Computed values

Crystal  Space group  System  Theory  Remark  Result
TiN  -  (001) biaxial strain, ε = +1%  SCAN  -  density of states N(E) averaged over approximately EF ± 0.2 eV 0.423 states/eV per atom; mean carrier speed at the Fermi energy 7.105 10⁵ m/s
SiVN2F2  Pm  -  HSE03  -  max. atomic spin moment ms 0.744 Bohr magnetons
Pt2Mo-type Ni₂V  -  -  DFT-PBE  -  density of states N(E) averaged over approximately EF ± 0.2 eV 0.903 states/eV per atom; mean carrier speed at the Fermi energy 3.330 10⁵ m/s; Drude ħω_p (rms average over x, y and z) 5.197 eV; orientationally averaged ρλ figure of merit 6.768 10⁻¹⁶ Ω m²
TiMgO₃  I4/mcm  -  DFT (LDA)  doubtful  average electron effective mass 0.74 m_e